Simulation summary

C4O2S4 (space group P21/c), external pressure of 1.5 GPa by HISS → theoretical energy band gap 3.8 eV
ordered Mg0.25Hg0.25Zn0.5Te (space group Amm2), (010)-plane biaxial strain: +2%, cell clamped out of plane by HSE06 → theoretical energy band gap 1.2 eV
Li2PbCrO4 (space group I-42m) by OFR2 → theoretical energy band gap 0.4 eV
V10NbW (space group C2/m), C2/m-ordered by HSEsol → theoretical energy band gap 0.0 eV